| compound | case | method | remark | oxygen-17 quadrupolar coupling C_Q [MHz] |
|---|---|---|---|---|
| amorphous InGaZnO4 | O atom (bonded to 2 In, 1 Ga and 1 Zn; 3.54 Å from the defect) at an O vacancy holding one H (charge -1; as H on metal; the missing O was bonded to 1 In, 1 Ga and 1 Zn; nearest metals In at 1.8 Å, Zn at 1.9 Å, Ga at 2.1 Å, In at 2.7 Å and In at 3.5 Å) | HSE06 on r2SCAN geometries | such values missed their lab check; a learned potential made the glass; it may ionize in a larger cell; metals trap two of the electrons, and in HSE06 such forms are almost never as stable as charge +1 | -2.27 |